Simulation summary

clean (110) surface of InP, reaction As(CH3)3(g) → As(CH3)2* + CH3* (dissociative adsorption; As(CH3)2 goes to the P atom and CH3 to the In atom) at two bonded surface atoms (bare In and bare P), simulation box cross-sectional area: 1.47 nm2 by r2SCAN+rVV10 -> saddle-point distance R(As···P) of the bond formed in the reaction 3.00 Å, saddle-point distance R(C···In) of the bond formed in the reaction 2.33 Å, TS bond length of the scissile As-C bond 2.75 Å